Simulation summary

| crystal | symmetry | system | functional | remark | result |
|---|---|---|---|---|---|
| Co2 Cu1 Sn2 | #51 | +1.6% biaxial strain in the (100) plane, other dimensions held | GGA-PBEsol | - | average DOS within approximately ±0.2 eV of the Fermi level 0.685 states/eV per atom; spin polarization near E$_F$ -18.65 %; highest spin moment of any atom 0.405 Bohr magnetons; strain energy E$_s$ 7.675 meV per atom; mean in-plane stress (negative in compression) 5.338 GPa |
| As1 Mn1 Ti1 | #189 | spins parallel | AM05 | doubtful: the average over energy may be far from the value at the Fermi level itself, and can even change the other way | average DOS within approximately ±0.2 eV of the Fermi level 0.742 states/eV per atom |
| Bi1 Cu2 In2 Sb1 | #115 | at 2 GPa | GGA-PBEsol | doubtful: the k-mesh, or the interpolation on it, may be too coarse | average DOS within approximately ±0.2 eV of the Fermi level 0.494 states/eV per atom |
| O6 Re1 Rh1 Sr2 | #148 | - | r²SCAN+SOC | - | average DOS within approximately ±0.2 eV of the Fermi level 0.216 states/eV per atom; highest spin moment of any atom 1.244 Bohr magnetons; largest magnitude of the atomic orbital moment μ$_L$ 0.129 Bohr magnetons |
| Cd1 Ni1 Pd1 Sc1 | #216 | - | r²SCAN | - | average DOS within approximately ±0.2 eV of the Fermi level 0.625 states/eV per atom; mean magnitude of the group velocity on the Fermi surface 5.539 10⁵ m/s; G$_{Hill}$ 25.91 GPa; polycrystalline Young's modulus (Hill) 72.73 GPa; c$_{11}$ 134.1 GPa; c$_{12}$ 121.1 GPa |
| Co4 Ge3 Ti1 | #139 | - | BEEF-vdW | - | average DOS within approximately ±0.2 eV of the Fermi level 0.670 states/eV per atom; spin polarization near E$_F$ -28.56 %; highest spin moment of any atom 0.921 Bohr magnetons |
| Al3 Cu2 Gd1 | #191 | - | r²SCAN | - | average DOS within approximately ±0.2 eV of the Fermi level 0.245 states/eV per atom; spin polarization near E$_F$ 1.19 %; highest spin moment of any atom 6.840 Bohr magnetons |
| V3B4 | Immm | -3% uniaxial strain along [001] | optB88-vdW | - | average DOS within approximately ±0.2 eV of the Fermi level 0.417 states/eV per atom |